ordered TiTa₀.₅Nb₀.₅CoAl₅ in #139 was studied in DFT-PBEsol (remark: without LO-TO splitting), where its top zone-centre optical mode equals 411 1/cm.